Simulation summary

threefold-coordinated Si with back bonds to one Ge, one O and one Si near the interface of HfO₂/SiO₂ on Si-strained Si₀.₅Ge₀.₅(001), 0.7 Å into the Si0.5Ge0.5 from interface 1, the upper (001) face of Si0.5Ge0.5 against SiO2, total charge 0, reaction: among the atoms of Si• + H2S, a step that breaks Ge-Si, Hf-S and S-H and forms Si-H and Si-S by HSE06 (remark: one path at one site in one model; a more direct path may be much lower; not checked against measurements) -> forward barrier 1.96 eV, reverse barrier 1.84 eV